Calculated properties

an N dangling bond (backed by two Si) with added H near the interface of SiO2 on Si3N4, 6.6 Å into the amorphous Si3N4 from interface 2; HSE06 (remark: one site in one model; one charge is only metastable; the glass itself may hold the carrier; a lower structure may be missing; this method missed its lab check); transition level above valence band of amorphous Si3N4 (+2/+1): -0.03 eV